Calculated properties

When gaseous Al(CH3CH(CH2)CH3)2Cp (10 Pa diluted in 100 Pa N$_{2}$) is calculated with unimolecular rate theory on PBE0-D3(BJ) (remark: the same calculation in ωB97M-V missed its lab check on main-group rates), the log10 of the total unimolecular decomposition rate constant in s⁻¹ at 100 °C, one-step channels is -5.3, the log10 of the total unimolecular decomposition rate constant in s⁻¹ at 200 °C, one-step channels is -1.3, the log10 of the total unimolecular decomposition rate constant in s⁻¹ at 300 °C, one-step channels is 1.3, the log10 of the total unimolecular decomposition rate constant in s⁻¹ at 400 °C, one-step channels is 3.1 and the T at which k$_{uni}$,tot = 0.01 s⁻¹ (one-step decomposition) is 180 °C.